Computed values

Compound; Symmetry; Functional; Result
C12H8F2N2O2; P-1; r²SCAN+rVV10; mean electron mass 7.60 m_e
Ca2VN3; Cmce; r2SCAN; "mean Bader basin volume (Ca) 12.6 Å³; mean Bader basin volume (V) 7.8 Å³; mean Bader basin volume (N) 17.1 Å³"
UVN2; Pnma; r2SCAN; "electrons per atom (filled shells, U 6d) 2.0; band centre from the Fermi level (filled shells, U 6d) -4.30 eV; electrons per atom (filled shells, U 5f) 2.8; band centre from the Fermi level (filled shells, U 5f) -1.53 eV; electrons per atom (filled shells, V 3d) 3.5; band centre from the Fermi level (filled shells, V 3d) -2.62 eV"
Cu5Co19O32; Cm; r²SCAN+U; distance to the next valence band of its spin 0.04 eV